Calculated properties

* amorphous InGaZnO_x (In/Ga/Zn molar ratio 2/3/1), In atom (with a share of the trapped electrons; neighbours O at 2.13, 2.20, 2.37 and 2.42 Å; nearest metal Zn at 2.82 Å; 5.24 Å from the defect) at interstitial H (charge -1; as a hydroxyl; nearest metals Ga at 2.5 Å, In at 2.7 Å, In at 2.8 Å, In at 3.0 Å and Ga at 3.0 Å): r2SCAN (remark: a learned potential made the glass; it may ionize in a larger cell; metals trap two of the electrons, and in HSE06 such forms are almost never as stable as charge +1) gain of s electrons in the atom's sphere (relative to the same atom without the defect) 0.23
* SiH$_{2}$I$_{2}$* ⟶ SiHI$_{2}$* + H* on a 10.1 nm⁻² F-precovered, Si-terminated PtSi(011) surface (b < a < c), 1.58 nm² cell: rev-vdW-DF2 (remark: this method missed its lab check on clean surfaces' barriers; the layer has a lower arrangement that the search missed; the surface itself rearranges; counts from the reactant's rearranged layer; the top may be too high, as its layer is in a higher form than the reactant's; may include a further rebuilding of the surface; any barrier to entering the layer is left out) energy of the transition state relative to the gas-phase reactant -0.10 eV
* CaTiO$_{3}$–CaZrO$_{3}$ perovskite superlattice with (110) orientation, 1 and 1 cation planes in turn, stress-free, space group P21/c: r2SCAN+rVV10 (remark: not checked against measurements) share of O in the valence band edge 0.95, share of Ti in the conduction band edge 0.77, share of Zr in the conduction band edge 0.15
* RuAl in Pm$\bar{3}$m, randomly distributed Al vacancies, 2.8 per 100 lattice sites, or 6% of the Al sites, begun with parallel moments: r2SCAN on PBEsol geometries (remark: this functional tends to overestimate metals' moments; relaxed without spin) density of states at the Fermi level 0.78 states/(eV atom)
* WC in P$\bar{6}$m2, vacancy-mediated migration of Bi, on C's site, paired with a vacancy of C: PBEsol on r2SCAN geometries (remark: not checked against measurements; activation energies built on it missed their lab check) migration barrier (within the (001) plane) 4.12 eV, upper bound on the migration barrier (in all three dimensions) 5.50 eV, top of the highest hop in which the guest moves (above the lowest guest-vacancy pair) 4.12 eV
* amorphous InGaZnO4 with 6.9 OH per nm², surface Ga atom (bonded to 3 O, and to N of the adsorbate; 1.2 Å below the adsorbate-free surface's top heavy atom) beside intact adsorbed Ga(NMe2)3, coverage 0.86 per nm²: r2SCAN on r2SCAN+rVV10 geometries (remark: one small patch, and a learned potential made the glass; the surface is metastable, as it has a lower form; a bond of the surface opens) Bader charge of Ga (ground state) 1.85 e, Bader charge of Ga (with the core hole, counting its charge) 2.22 e
* excess boron atom in a-WN, in one cell, at the highest saddle of the easiest endless path, with nearby atoms N 1.43, W 2.11, W 2.43, W 2.55, W 2.59, W 2.69 Å away, without zero-point energy: r2SCAN (remark: not checked against measurements; a most stable site has a host atom moved to another place, and a lower one may have been missed; one hop may have a higher saddle; an unconverged hop may be higher; for H in metallic glasses such barriers are mostly above the measured ones; a learned potential made the glass) activation energy of diffusion 3.65 eV
* ZnTe (F-43m) at a substitutional As doping level of 2.8×10²⁰ cm⁻³ (Te-site dopant fraction x = 1.56%), periodic array of neutral dopants, at the undoped r2SCAN+rVV10 lattice, no spin-orbit coupling: LAK on r2SCAN geometries (remark: not checked against measurements) band velocity relative to the undoped band's (corrected for the array's band folding, at the Fermi surface) 0.96, spectral weight kept by the unfolded band (at the Fermi surface) 92 %, share of the band on As (at the Fermi surface) 3.7 %, share of the band on the replaced atom before doping (at the Fermi surface) 1.3 %
* O-covered Ir(111) (0.25 ML, fcc sites, 2×2), Cl atom (bonded to Si) of intact adsorbed SiCl2, coverage 0.98 per nm²: r2SCAN ΔSCF on r2SCAN+rVV10 geometries (remark: not checked against measurements; a bond of the surface opens) core-level Cl 2p3/2 binding-energy shift (relative to Cl bonded to Si in gaseous SiCl2, after adding the adsorbate-free surface's work function) -1.65 eV, initial-state part of the Cl 2p3/2 shift (relative to Cl bonded to Si in gaseous SiCl2, after adding the adsorbate-free surface's work function) 0.21 eV, final-state (screening) part of the Cl 2p3/2 shift (relative to Cl bonded to Si in gaseous SiCl2, after adding the adsorbate-free surface's work function) -1.86 eV
* Zn/Sn co-substituted wurtzite GaN with cation-site fractions of 12.5% Zn and 12.5% Sn, stress-free, one quasi-random Ga36Zn6Sn6N48 cell, lowest unconstrained path found for polarization reversal in 48 formula units: LDA (remark: not checked against measurements) switching barrier 107.9 meV per formula unit
* 2H-MoSe$_{2}$ (space group P63/mmc) with Zr replacing 4.17% of the Mo atoms (6.7×10²⁰ cm⁻³), bulk layered crystal, periodic array of neutral dopants, at the undoped r2SCAN+rVV10 lattice, no spin-orbit coupling: LAK on r2SCAN+rVV10 geometries (remark: the same calculation in HSE06 missed its lab check) optical effective mass along c (undoped host with as many holes in rigid bands) 1.30 m_e, optical effective mass perpendicular to c (undoped host with as many holes in rigid bands) 0.884 m_e
* H$_{3}$PO$_{4}$-assisted hydrolysis of the Ge-H bond in GeH$_{2}$(SiH$_{3}$)-H, a SiGe cluster model, in water, 3 further explicit waters, etchant at 1 mol/L, direct path with no adduct: PBE0-D3(BJ)/SMD//B3LYP-D4 (remark: this method missed its lab check; ωB97M-V's barriers for Ge and SiGe are far above those from measured etch rates) Gibbs energy barrier at 25 °C (largest rise from the reactants or any minimum reached first) 148.6 kJ/mol, log10 of the Eyring rate per bond in s⁻¹ (25 °C, 1 mol/L of etchant) -13.2
* β-Ga$_{2}$O$_{3}$ in C2/m, C in an interstitial position, charge +1, spin 1/2, about C1 symmetry, nucleus: Ga with 3 O at 1.82 to 1.86 Å and 1 C at 1.89 Å, 1.89 Å from the atom with the most spin: DD-PBE0 on HSE06 geometries (remark: this charge is never the stable one; the isotropic part lacks core polarization) isotropic ⁶⁹Ga hyperfine coupling a -107 MHz, axial ⁶⁹Ga hyperfine coupling b (A∥ = a + 2b) 12.2 MHz
* clean Rh(111), ordered monolayer of the thiol C6H6S (R-SH → RS* + ½ H2, R = phenyl), 4.6 molecules per nm², 2 per cell: rev-vdW-DF2 (remark: not checked against measurements) reaction energy per molecule (from the uncoated surface and the gas, negative if favourable) -2.05 eV, reaction energy per area (from the uncoated surface and the gas, negative if favourable) -9.4 eV/nm², work function of the uncoated surface 5.46 eV
* gaseous SiMeF2, name: difluoro(methyl)silicon: binary-encounter-Bethe (BEB) theory on G0W0 levels//ωB97X-D3(BJ) (remark: not checked against measurements) electron energy at the peak of the ionization cross section 90 eV
* a single Co adatom on one layer of pseudomorphic Au on Ru(0001): transition-state theory on PBEsol with r2SCAN+rVV10's prefactor (remark: not checked against measurements; the added element's arrangement is assumed; the prefactor is assumed, and may be tenfold off) rate per path of exchange with a surface atom (25 °C) 0.00039 s⁻¹, rate per path of exchange with a surface atom (100 °C) 0.58 s⁻¹, rate per path of exchange with a surface atom (250 °C) 2400 s⁻¹, rate per path of exchange with a surface atom (400 °C) 240000 s⁻¹
* surface step Al(CH$_{3}$)$_{3}$Cl* + ZrCl$_{3}$* → Al(CH$_{3}$)$_{2}$Cl* + Zr(CH$_{3}$)Cl$_{3}$* at the Al-terminated (110) facet of D0_23-type ZrAl$_{3}$: optB88-vdW//rev-vdW-DF2 (remark: the same calculation in rev-vdW-DF2 missed its lab check; the path's real top is probably higher; only an estimate, as no saddle converged) activation barrier from the separately adsorbed reactants 0.13 eV
* a-Ga-Zn-O (cation ratio Ga:Zn = 2:1), H atom (neighbours Ga at 1.68 Å (which has 4 O), Zn at 1.71 Å (3 O); nearest O at 2.60 and 2.63 Å) at an O vacancy holding one H (charge +1; as H on metal; the missing O was bonded to 2 Ga and 1 Zn; nearest metals Ga at 1.7 Å, Zn at 1.8 Å, Ga at 3.0 Å, Zn at 3.3 Å and Ga at 3.5 Å): r2SCAN (remark: such values missed their lab check, which had only other elements; a learned potential made the glass) quadrupole coupling C_Q of ²H 0.073 MHz, field-gradient asymmetry η 0.24
* HfZrO$_{4}$ in Pc, Hf-site La paired with H in an interstitial position, polar orthorhombic phase, Hf and Zr in alternate (001) planes, charge -1, spin 1/2, about C1 symmetry, nucleus: Zr with 7 O at 2.03 to 2.30 Å, 3.53 Å from the atom with the most spin: HSE06 (remark: hardly checked against measurements for such a metal; this charge is never the stable one; the orbital term is left out, and may be large; the isotropic part lacks core polarization) axial ⁹¹Zr hyperfine coupling b (A∥ = a + 2b) -0.70 MHz
* the gas-phase oxygen transfer Ir(EtCp)(CO) + N2O → IrO(EtCp)(CO) + N2: ωB97M-V//ωB97X-D3(BJ) (remark: this method missed its lab check on activation energies; strong spin-orbit coupling is left out; a far lower saddle may exist) activation enthalpy at 298 K (from separated reactants, triplet path) 40.5 kJ/mol
* clean (100) surface of TiN, C atom (in C2H6In; bonded to 3 H and In; one of 2 alike) of the adsorbed product of the step InMe3 → InMe2* + Me*, coverage 0.86 per nm²: PBEsol ΔSCF on r2SCAN+rVV10 geometries (remark: not checked against measurements; the product may have lower forms) core-level C 1s binding-energy shift (relative to C bonded to 3 H and In in gaseous InMe3, after adding the adsorbate-free surface's work function) -2.79 eV
* a-In-Zn-O (cation ratio In:Zn = 5:1), O atom (bonded to 3 In and 1 Zn; 2.94 Å from the defect) at interstitial H (charge +1; as a hydroxyl; nearest metals Zn at 2.3 Å, Zn at 2.3 Å, In at 2.5 Å, In at 2.6 Å and In at 2.7 Å): LAK on r2SCAN geometries (remark: such values missed their lab check; a learned potential made the glass; the sign means little, as η is near 1) quadrupole coupling C_Q of ¹⁷O 2.61 MHz
* the reaction OCFO* → CO2* + F* on Cu(111): rev-vdW-DF2 (remark: this method missed its lab check) activation barrier from the adsorbed reactant 0.54 eV
* product complex of the gas-phase protolysis Rh(CH2CHCHCH2)Cp + PH3 → Rh(CH2CHCHCH2)(PH2) + CpH, singlet: PW6B95-D3(BJ)//ωB97X-D3(BJ) (remark: not checked against measurements) enthalpy at 298 K relative to the separated reactants 35.4 kJ/mol
* an extra Sn atom in amorphous SiOCN with 11% H, charge 0, mean over cells' lowest sites: PBEsol on r2SCAN geometries (remark: not checked against measurements; the glass is a bond-switching model) solution energy (against bulk Sn) 1.46 eV, solution energy (against a free Sn atom) -2.10 eV
* (101) surface of α-cristobalite SiO$_{2}$ bearing 2.4 trimethylsiloxy and 2.4 OH groups per square nanometer, Si atom (bonded to 2 H, and to O of the surface) of intact adsorbed SiH2, coverage 0.61 per nm²: r2SCAN+rVV10 (remark: one of several forms of this termination; at best metastable, as a reacted form is lower) bond length Si-H 1.51 Å, bond length Si-O (to the surface) 2.00 Å, height above the adsorbate-free surface's top heavy atom -1.9 Å
* an As vacancy near the interface of pseudomorphic In0.5Al0.5As on In0.5Ga0.5As(001), 6.6 Å into the In0.5Ga0.5As from interface 1, at a site bonded to 2 Ga + 2 In: TASK (remark: one site in one model; the defect moves or rebonds away from this site; not converged with the cell's size; the same calculation in HSE06 missed its lab check) effective correlation energy U (charge -2) -0.16 eV
* near-interfacial V_O defect with one H atom added, a-ZrO$_{2}$ on a-Al$_{2}$O$_{3}$, 0.1 Å into the amorphous Al2O3 from interface 1: HISS (remark: one site in one model; includes a wider rearrangement of the stack; a lower structure may be missing; the passivant doesn't stay bonded at the defect; its depth differs with its charge; not checked against measurements) binding energy (positive if bound) relative to a free H atom (Fermi level at the VBM of amorphous ZrO2) 6.20 eV, binding energy (positive if bound) relative to a free H atom (Fermi level at mid-gap of amorphous ZrO2) 3.28 eV
* monoclinic HfO2 in P21/c, N on O's site next to Y on Hf's site, charge +3, spin 1/2, on the O site with 3 Hf at a mean 2.08 Å, about C1 symmetry, nucleus: Hf with 7 O at 2.03 to 2.31 Å, 3.08 Å from the atom with the most spin: PBEsol on HSE06 geometries (remark: the isotropic part lacks core polarization) isotropic ¹⁷⁷Hf hyperfine coupling a 25.7 MHz, axial ¹⁷⁷Hf hyperfine coupling b (A∥ = a + 2b) 2.38 MHz
* β-Si$_{3}$N$_{4}$, Ag in an interstitial position, charge 0, spin 1/2, about C3h symmetry, nucleus: Ag with 9 N at 2.53 to 2.86 Å and 3 Si at 2.71 Å, part of the defect and with the most spin: PBEsol on HSE06 geometries net spin on the atom (in its Voronoi cell) 0.389 electrons
* SiH$_{3}$CH$_{3}$* → CH$_{3}$* + SiH$_{3}$* on tetragonal MoSi$_{2}$(112) (Si-terminated) with 4.0 N(CH$_{3}$)$_{2}$/nm² preadsorbed, 1.24 nm² cell: RPBE//rev-vdW-DF2 (remark: an adsorbed state may be short-lived; the barrier may be too low, as DFT didn't follow the whole path) reverse activation barrier from the separately adsorbed products 1.65 eV
* bare Mo(110), surface Mo atom (bonded to 10 Mo, and to C of the adsorbate; level with the adsorbate-free surface's top heavy atom) beside intact adsorbed Ru(EtCp)2, coverage 0.89 per nm²: RPBE ΔSCF on r2SCAN+rVV10 geometries (remark: its lab check passed, but had no case like this; partly dissociated, with a bond stretched by over 18%) core-level Mo 3d5/2 binding energy (from the Fermi level, calibrated to one measured line) 227.69 eV, core-level Mo 3d5/2 binding-energy shift (relative to the substrate's own line) -0.21 eV